DFT results

When an individual Ta atom on the (100) surface of W is calculated with transition-state theory on RPBE with r2SCAN+rVV10's prefactor (remark: the same calculation in r2SCAN+rVV10 missed its lab check on barriers), the site-to-site jump frequency per path along the second-easiest direction at 25 °C is 1.5e-18 s⁻¹, the site-to-site jump frequency per path along the second-easiest direction at 100 °C is 1.8e-12 s⁻¹, the site-to-site jump frequency per path along the second-easiest direction at 250 °C is 1.6e-05 s⁻¹ and the site-to-site jump frequency per path along the second-easiest direction at 400 °C is 0.11 s⁻¹.